Within DD-RSH-CAM, a Pt dopant on a La site (Pt$_\text{La}$) in rhombohedral lanthanum aluminate (space group R-3c) is found to have an emission width at 300 K (hole capture at charge -1) of 0.73 eV.